Simulation summary

Q: What does r2SCAN+D4 give for Nb2PtSe7 (space group C2/m)?
A: The density is 6.90 g/cm³, the energy above competing phases is 19 meV/atom and the states at Fermi level is 0.12 per eV per atom.